Computed values

| formula | space group | system | method | remark | result |
|---|---|---|---|---|---|
| Lu4Te3S3 | Pm | - | r2SCAN | - | directionally averaged hole effective mass (harmonic mean) 0.385 m₀; maximum phonon frequency at Γ (simulation cell) 297.7 1/cm |
| CsAuCdTe2 | Cmme | - | PBEsol | - | lowest q = 0 optical phonon frequency ν_opt (minus sign if imaginary) -26.59 1/cm |
| strontium pyrotantalate (Sr2Ta2O7) | Cmcm | +2.25% shear, axes [100] and [001] | SevenNet-l3i5+D3(BJ) (machine-learned potential) | - | E_strain 2.048 meV atom⁻¹; shear stress 2.059 GPa |
| InSbS2 | P4/mmm | - | MS-B86bl | - | enthalpy of formation -0.05 eV/atom |
| ZnSb2 | Pna21 | - | r2SCAN | without LO-TO splitting | highest-frequency Γ mode without LO–TO splitting 208 1/cm |
| Nb6Cu3Ag | Amm2 | -1.5% biaxial strain in the (010) plane | PET-OMat-S (machine-learned potential) | - | lowest q = 0 optical phonon frequency ν_opt (minus sign if imaginary) 39.66 1/cm |
| Cd4Hg2Se2TeS3 | C2 | at 2 GPa | PBEsol | - | volume 26.5 Å^3/atom |
| In4NAs3 | Amm2 | - | PBEsol | - | volume 24.5 Å^3/atom |